First-principles data

Crystal, Space group, Case, Method, Remark, Result
Zr4PtGa(100) slab, "I422, tetragonal", 13.3 Å thick film, PET-OMat-S (machine-learned potential), -, γ_surf 1.69 J/m2
ZrAgAl, Cmcm, "(100) surface, 9.3 Å film", PET-OMAD-S (machine-learned potential), -, γ_surf 1.65 J/m2
Pt, Fm-3m, "Pb substituting for Pt, 1 in 27", DFT-PBEsol, doubtful, substitutional energy 0.21 eV
Ru3RhAl4(100) slab, "I4/mmm, tetragonal", 6.3 Å thick film, DFT-r2SCAN, -, γ_surf 2.43 J/m2
ZrGeO4, "I41/amd, tetragonal", "H_O, 1 in every 24 substituted", HSEsol, -, computed widest band gap in the vicinity of the Fermi level 3.445 eV; computed ε(lowest unoccupied) − ε(highest occupied) 0.897 eV; total magnetic moment per cell 1 Bohr magnetons; maximum local spin moment 0.130 Bohr magnetons
Ga5Al3PAs7, "P1, triclinic", -, DFT-r2SCAN, -, length of lattice vector a 3.995 Å; b lattice parameter 8.916 Å; cell parameter along the c axis 10.56 Å
Ga4BAs5, "I-4, tetragonal", -, DFT-HSE06, -, computed widest band gap in the vicinity of the Fermi level 1.855 eV; computed ε(lowest unoccupied) − ε(highest occupied) 1.855 eV
Al2B3As3Sb2, Imm2, "(010) surface, 3.7 Å film", rev-vdW-DF2, "doubtful: the cells may differ in a second way, such as a distortion that only some of them made, so their differences needn't come from the stated change", WF 4.92 eV
NbAsO5, P4/n, "(100) surface, 9.9 Å film", DFT-r2SCAN, -, ionization potential 7.99 eV
La6GeTe5, "C2/m, monoclinic", "Se_Te (site 3 of 3), 1 in every 15 substituted", vdW-DF, -, DOS within ~0.4 eV of E_F 0.613 states/eV per atom
Cs2CaZn2Se3S, "Cm, monoclinic", -, DFT-r2SCAN, -, formation enthalpy -1.42 eV per atom
Mn2FeAs, F-43m, -, optPBE-vdW, -, net spin moment 0.75 μB/atom